Simulation summary

CdHg4S5 (I-4)
functional: PET-OMAD-S (machine-learned potential)
Hill shear modulus: 14.69 GPa
Young's modulus (Voigt–Reuss–Hill average): 40.69 GPa
second-order elastic constant C11: 74.54 GPa
second-order elastic constant C12: 48.43 GPa
second-order elastic constant C13: 54.06 GPa
second-order elastic constant C33: 68.82 GPa